First-principles data

Task: estimate the r2SCAN molecular dynamics result for the recoil ejection of SiF from the surface of α-cristobalite SiO2(101) with 4.9 single silanols per nm², then modified (added HF: 0.6 per nm²) (kick along the outward normal to the group SiF as a whole, which has 3 Si-O bonds to the surface and whose Si lies 3.13 Å below the highest atom, 1.63 nm² cell at 0 K, one trajectory after a recoil of 27.94 eV).
Answer: vertical displacement of SiF at 5.08 fs 0.53 Å, vertical displacement of SiF at 10.34 fs 1.03 Å, vertical displacement of SiF at 16.95 fs 1.56 Å, vertical displacement of SiF at 24.15 fs 2.05 Å, vertical displacement of SiF at 32.2 fs 2.53 Å and vertical displacement of SiF at 41.64 fs 3.03 Å

Q: What does DD-PBE0 on HSE06 geometries give for Ca at the Al position paired with Zr at the Al position in α-aluminum oxide (No. 167) (charge +1, spin 1/2, about C1 symmetry, nucleus: Al with 6 O at 1.79 to 2.19 Å, 2.19 Å from the atom with the most spin)?
A: The ²⁷Al quadrupolar coupling constant is -6.89 MHz and the integrated spin magnetization in the atom's Voronoi volume is -0.008 electrons.

Task: estimate the optB86b-vdW on r2SCAN geometries result for titanium impurity atoms dissolved in AlMo3 (No. 223) (rich limits set by the pure elements or spontaneous vacancies, ignoring other compounds) (remark: the same calculation in r2SCAN missed its lab check; this route is in doubt).
Answer: equilibrium Ea for Mo-vacancy-assisted diffusion from the ground-state site, Mo-rich 6.48 eV and activation energy for Mo-vacancy-mediated diffusion at equilibrium under Al-rich conditions, referenced to the most stable site 6.18 eV

Task: estimate the PBEsol on HSE06 geometries result for Li at the Ga position paired with an interstitial Li atom in wurtzite gallium(III) nitride (No. 186) (charge 0, spin 1/2, about Cs symmetry, nucleus: Ga with 4 N at 1.94 to 1.95 Å, 4.36 Å from the atom with the most spin, mean of 2 alike).
Answer: nuclear quadrupole coupling constant (NQCC) of gallium-69 2.68 MHz and integrated spin magnetization in the atom's Voronoi volume 0.001 electrons

Q: What does RPBE give for one adsorbed Ga atom on an Ru(0001) substrate (remark: the same calculation in r2SCAN+rVV10 missed its lab check on barriers)?
A: The lowest-barrier direction's hop activation energy is 0.124 eV.

Q: What does HSE06 ΔSCF on r2SCAN+rVV10 geometries give for a Cl atom (in Cl3Zr; bonded to Zr, and to Zn of the surface) of reacted ZrCl4 (split into Cl3F2Zr (with F2 from the slab, on O and Zn) and Cl (on Zn)) on fluorinated wurtzite ZnO(10-10), with 11.9 F per nm² (coverage 0.75 per nm²) (remark: its lab check passed, but had no case like this; the surface is metastable, as it has a lower form; other products may be lower)?
A: The EB(Cl 2p3/2) (adsorbate-free surface E_vac = 0, calibrated to one experimental line) is 206.13 eV.

Q: What does ωB97M-V/C-PCM//B3LYP-D4 with no outer waters give for the ligand substitution reaction [Rh(H2O)6]³⁺ + C2H3N3 → [Rh(C2H3N3)(H2O)5]³⁺ + H2O in water (ligand, in any protonation state: 1,2,4-triazole) (remark: the same calculation in ωB97M-V/SMD missed its lab check)?
A: The log10 of the stability constant at 25 °C is 15.7.

Q: What does DD-PBE0 on HSE06 geometries give for Hf at the Zr position paired with Si at the Zr position in monoclinic zirconium dioxide (charge -1, spin 1/2, about C1 symmetry, nucleus: Si with 3 O at 1.66 to 1.69 Å, part of the defect and with the most spin)?
A: The integrated spin magnetization in the atom's Voronoi volume is 0.609 electrons.

Task: estimate the RPBE//rev-vdW-DF2 result for atomic F adsorbed on Si-terminated tetragonal WSi2(112) precovered with 16.9 F per nm² (1.24 nm² cell) (remark: the same calculation in rev-vdW-DF2 missed its lab check on clean surfaces; the surface itself rearranges; the layer rearranges into a lower form than its reference; the layer has a lower arrangement that the search missed; may include a further rebuilding of the surface).
Answer: surface binding energy of the adsorbate, Eb (negative if bound) -3.78 eV and change in E_ads with respect to the pristine surface (positive = less strongly bound) 1.48 eV

Task: estimate the r2SCAN+rVV10 result for the band of the symmetric N-C stretch of CH3 bonded to N (3 modes per cell) at the reacting site after the step N-H* + Hf(NMe2)4 → N-Hf(NMe2)3* + HNMe2 on AlN(10-10), with one NH2 on each top Al and one H on each top N (0.9 nm² cell) (remark: noisy force constants; the product may have lower forms).
Answer: bond-parallel Cartesian force constant k∥ between the two bonded atoms 20.1 eV/Å² and fraction of the band's vibrational character from the assigned motion 67 %

Task: estimate the r2SCAN on r2SCAN+rVV10 geometries result for a C atom (bonded to 3 H and C; one of 3 alike) of intact adsorbed dicobalt hexacarbonyl tert-butylacetylene on O-covered Ir(111) (0.25 ML, fcc sites, 2×2) (coverage 0.98 per nm²) (remark: at best metastable, as a reacted form is lower).
Answer: ground-state partial charge on C from Bader analysis -0.02 e, change in adsorbate Bader electron population from the ground state to the core-hole state (overestimates electron transfer) 0.60 and peak-to-peak variation of the initial-state carbon 1s shift among like atoms 0.26 eV

Q: What does r2SCAN on HSE06 geometries give for Mg at the Hf position paired with an interstitial Li atom in m-hafnia (charge 0, spin 1/2, about C1 symmetry, nucleus: O with 1 Li at 1.97 Å and 3 Hf at 2.08 to 2.25 Å, 2.63 Å from the atom with the most spin) (remark: this charge is never the stable one; the sign means little, as η is near 1)?
A: The ¹⁷O quadrupole coupling constant is 1.79 MHz.

Q: What does G0W0@ωB97X-D3(BJ)//ωB97X-D3(BJ) give for gaseous IrCl(CO)2 (name: dicarbonylchloroiridium) (remark: not checked against measurements)?
A: The binding energy of occupied level 7, counted from the highest, with levels of like energy grouped is 13.6 eV, the binding energy of occupied level 8, counted from the highest, with levels of like energy grouped is 16.4 eV, the binding energy of occupied level 9, counted from the highest, with levels of like energy grouped is 16.9 eV, the binding energy of occupied level 10, counted from the highest, with levels of like energy grouped is 17.6 eV, the binding energy of occupied level 11, counted from the highest, with levels of like energy grouped is 19.8 eV and the binding energy of occupied level 12, counted from the highest, with levels of like energy grouped is 20.4 eV.

Q: What does LAK ΔSCF on r2SCAN geometries give for the metal atom (of those within 4 Å) whose 1s level changes most at an O vacancy (charge +2) in amorphous In-Ga-Zn oxide (In:Ga:Zn = 3:2:1) (remark: not checked against measurements; a learned potential made the glass; some sites aren't minima in HSE06; some sites include a lasting rearrangement of the glass)?
A: The site-to-site variation (1σ) in the In 3d core-level shift across the 18 sites where the atom in question is In is 0.17 eV.

Task: estimate the DFT (r2SCAN) result for Mg at the Si position paired with an interstitial F atom in 4H-silicon carbide (No. 186) (4H polytype, charge -1, C1 but nearly Cs symmetry, local vibrational mode: the 5th highest of 6 found about its light atoms, mostly of atoms other than the defect's F and Mg, in a phonon gap) (remark: the structure changed as it relaxed; further local modes may be missing).
Answer: squared amplitude of the normalised mass-weighted eigenvector on a C atom 2.03 Å from the defect Mg, larger of 2 such values 0.39, proportion of the vibrational mode's kinetic energy localised on the magnesium of the defect 0.09, fraction of the mode's kinetic energy on a C atom 2.08 Å from the defect's Mg atom 0.09, kinetic energy fraction of the mode localized on the smaller contributor of the 2 C neighbors at 2.03 Å from the defect Mg 0.07, fraction of the mode's kinetic energy on a Si atom 2.57 Å from the defect's Mg atom 0.06 and fraction of the mode's kinetic energy on a C atom 2.31 Å from the defect's Mg atom 0.06

Q: What does DFT (r2SCAN) give for W at the Ta position in tantalum diboride (No. 191)?
A: The partial charge on tungsten from Bader analysis is 1.04 e, the μ(W) is 0 μ_B, the V_rel is -0.5 Å^3 and the d_min(W-B) is 2.34 Å.

Q: What does HSE06//r2SCAN+rVV10 give for the reaction O(surface) + 2 HF(g) → 2 F(surface) + H2O(g) on reconstructed β-Ga2O3(010) after fluorination, with terminal and bridging F and 2.2 O nm⁻² each replaced by 2 F (1.37 nm² cell) (remark: not checked against measurements; a rebuilt layer, which a real surface needn't reach)?
A: The integral reaction energy at this coverage, averaged from zero coverage is -0.85 eV.

Q: What does r2SCAN+rVV10//rev-vdW-DF2 give for the reaction AlH3(N(CH3)3)* → AlH2(N(CH3)3)* + H* on Al-terminated γ-TiAl(110) precovered with 3.7 N(CH3)2 per nm² (1.37 nm² cell) (remark: the same calculation in rev-vdW-DF2 missed its lab check on clean surfaces' barriers; the layer rearranges into a higher form than its reference, and a lower one may exist; the slab's lower magnetic state isn't used)?
A: The transition-state energy relative to the gas-phase reactant is -1.55 eV and the ΔΔE_TS (covered − clean, each vs. gas phase) is 0.39 eV.

Task: estimate the HSE06 on r2SCAN geometries result for an In atom (with a share of the trapped electrons; neighbours O at 2.18, 2.20, 2.29, 2.33 and 2.41 Å; nearest metal In at 3.11 Å; 1.89 Å from the defect) at an O vacancy with one H 2.6 Å away (charge -1; as H on metal; the missing O was bonded to 2 In and 1 Zn; the metals nearest to the vacant site are In at 1.5 Å, In at 1.9 Å, Zn at 3.3 Å, Zn at 3.4 Å and Zn at 3.5 Å) in a-InGaZnO4 (low density, 5.53 g/cc) (remark: such values missed their lab check, which had only other elements; a learned potential made the glass; the structure isn't a minimum in HSE06; metals trap two of the electrons, and in HSE06 such forms are almost never as stable as charge +1).
Answer: ¹¹⁵In nuclear quadrupole coupling constant (C_Q) 167 MHz and quadrupolar asymmetry parameter ηQ 0.74

Task: estimate the DFT (LDA) result for GaN with dual cation substitution by Mg (8.33%) and Si (8.33%) in the layered-hexagonal (h-BN-type) phase, layers held planar (clamped to the wurtzite phase's (0001) plane at -2% biaxial strain, one quasi-random Ga40Mg4Si4N48 cell) (remark: not checked against measurements).
Answer: unit-cell parameter a 3.084 Å and unit-cell edge c 5.226 Å

Task: estimate the HSE06-D3(BJ)//r2SCAN+rVV10 result for the etch reaction PdCl2(s) + 2 PEt3(g) → PdCl2(PEt3)2(g) of PdCl2(s) (Pnnm) (remark: only r2SCAN+rVV10 has a lab check's verdict).
Answer: overall reaction energy, normalised to the number of atoms removed -2.32 eV

Task: estimate the r2SCAN+rVV10 result for a shorted capacitor of tetragonal (P42/nmc) Hf0.5Zr0.5O2 (100) between Ru(0001) electrodes (8 cation planes thick, ordered alloy, clamped to the polar phase's lattice, pseudocubic indices, fourfold axis in the plane along the polar phase's long axis, hcp Ru strained to fit the film, abrupt single-domain model, at the narrower of its two interfaces) (remark: not checked against measurements; the electrode is strained by up to 5.9%; the film reconstructed here).
Answer: interfacial O–Ru contact density (O in the film, Ru in the electrode) 10.1 per nm², shortest contact distance between film O and electrode Ru atoms 2.00 Å, ⟨d⟩ of O(film)–Ru(electrode) contacts 2.08 Å, interfacial Zr–Ru contact density (Zr in the film, Ru in the electrode) 15.1 per nm², shortest contact distance between film Zr and electrode Ru atoms 2.74 Å and ⟨d⟩ of Zr(film)–Ru(electrode) contacts 3.34 Å

Q: What does r2SCAN ΔSCF on r2SCAN+rVV10 geometries give for a C atom (in C2H6Al; bonded to 3 H and Al) of the adsorbed product of the step AlMe3 → AlMe2* + Me* on bare Cu(110) (coverage 0.93 per nm²) (remark: its lab check passed, but had no case like this; the product may have lower forms)?
A: The binding energy of the C 1s photoemission line (zero at the Fermi level, calibrated using one measured line) is 283.36 eV.

Task: estimate the HISS result for V_O + 2 H near the a-Al2O3/a-SiO2 interface (2.6 Å into the amorphous Al2O3 from interface 1) (remark: one site in one model; the passivant doesn't stay bonded at the defect; includes a wider rearrangement of the stack; the same calculation in HSE06 missed its lab check).
Answer: Fermi level above the amorphous Al2O3 VBM at which charge states +2 and 0 have equal formation energy 3.81 eV